1. LaZrIn$_6$ [#123]: r2SCAN meta-GGA σ$_{abs}$/V for a small spherical nanoparticle in water at λ = 400–700 nm 14 μm²/μm³, σ$_{abs}$/V for a small spherical nanoparticle in water at λ = 700–1350 nm 4.6 μm²/μm³
2. V$_4$O$_5$F$_7$ [#1]: HSE06 hybrid DFT calculated band gap 3.05 eV